Simulation summary

crystal  case  theory  remark  ΔE_B(O 1s, initial state) with respect to the pristine-film O average [eV]  initial-state O 1s core-level binding energy shift relative to the same atom in the defect-free structure [eV]
amorphous oxide of Ga and Zn in the atomic ratio 1:2  O atom (bonded to 1 Ga and 3 Zn; to 1 Ga and 2 Zn without the defect; 2.70 Å from the defect) at interstitial H (charge -1; as a hydroxyl; nearest metals Zn at 2.2 Å, Zn at 2.4 Å, Zn at 2.4 Å, Zn at 2.5 Å and Zn at 2.6 Å)  r2SCAN  not checked against measurements; a learned potential made the glass; metals trap two of the electrons, and in HSE06 such forms are almost never as stable as charge +1; includes a lasting rearrangement of the glass; without the cell's charged background, about 0.2 eV higher per unit of positive charge; with the core hole its sign may differ  0.09  -0.11
amorphous In-Ga-Zn oxide (In:Ga:Zn = 1:1:4)  O atom (bonded to 1 In, 1 Ga and 2 Zn; 1.91 Å from the defect) at interstitial H (charge +1; as a hydroxyl; nearest metals Zn at 2.4 Å, Zn at 2.4 Å, Zn at 2.5 Å, Zn at 2.7 Å and In at 2.7 Å)  r2SCAN  not checked against measurements; a learned potential made the glass; without the cell's charged background, about 0.2 eV higher per unit of positive charge; with the core hole its sign may differ  0.75  0.35